* BiSbS2I2 (Pmn21), sheet, 2 layers: HSE06@PBE calculated smallest direct gap 2.351 eV
* ZrPdIn2, (001) film, film thickness ~10 Å, plane indexed on the ordered lattice: DFT-HSE06 work function 4.10 eV
* monoclinic ZrNiZn3 (P2_1/m, no. 11): PET-OMat-S (machine-learned potential) shear modulus (Hill average) 35.22 GPa, Young's modulus (Hill average) 95.15 GPa, Poisson's ratio (Hill average) 0.351, longitudinal speed of sound in a polycrystal 4.521 km/s, transverse speed of sound in a polycrystal 2.167 km/s, elastic Debye temperature 292.1 K
* Mg5GaSn (P4/mmm), Hg substituting for Ga, 1 in 8: DFT-r2SCAN substitution energy -0.19 eV
* monoclinic NbTi5O12 (C2/m, no. 12), neutral O monovacancy (V_O) (site 1 of 5), periodic cell with 36 atoms: DFT-PBEsol density of states within about 0.4 eV of the Fermi level 0.472 states/eV per atom
* Ti6In2N (P-3m1), (10-10) surface, 20.4 Å film: DFT (LDA) work function 4.34 eV
* monoclinic CaTiGeO5 (C2/c, no. 15), substitutional Pb on the Ge site (Pb_Ge), substitution level 1/4: DFT-r2SCAN lattice constant a 6.744 Å, lattice constant b 8.992 Å, lattice constant c 7.227 Å, mean distance from the doped site to its 4 nearest neighbours 2.029 Å, change in volume per atom 3.503 %
* tetragonal TiTaSi (101) (P4/nmm, no. 129), 9.6 Å thick layer: MVS work function 3.31 eV
* La2O3 (C2/m), N substituting for O (6-fold site), under -1% of biaxial strain in the (11-20) plane, 1 in 18: rSCAN largest spin moment on one atom 0.563 μB
* ZrS2Br2, neutral S-on-Br antisite defect (S_Br) in a sheet, 30-atom cell, chemical potentials of the pure elements: SevenNet-l3i5+D3(BJ) (machine-learned potential) formation energy 1.18 eV
* C15 TiCo2 (Fd-3m): DFT (LDA) density of states within about 0.4 eV of the Fermi level 1.418 states/eV per atom
* L12 TiPd3, substitutional As on the Pd site (As_Pd), substitution level 1/24: DFT (LDA) density of states within about 0.4 eV of the Fermi level 0.944 states/eV per atom
* MgAgCu2 (I4/mmm), (100) surface, 9.6 Å film: DFT-r2SCAN surface energy 1.20 J/m2
* monoclinic RbBeI3 (001) (C2/m, no. 12), 12.0 Å thick layer: DFT-PBEsol surface energy 0.04 J/m2
* Li4Ge2S5O (Cm): DFT-HSE06 calculated band gap 1.64 eV
* ordered Zr0.5Ti0.5I2, neutral I monovacancy (V_I) (site 2 of 4) in a sheet, 36-atom cell, chemical potentials of the pure elements: DFT-HSE06 formation energy 1.75 eV